DFT results

compound & space group & system & theory & calculated VBM–CBM gap [eV] \\
\hline
GaAlSb2 & #160 & P = 0.5 GPa & GW (G₀W₀@PBE) & 0.73 \\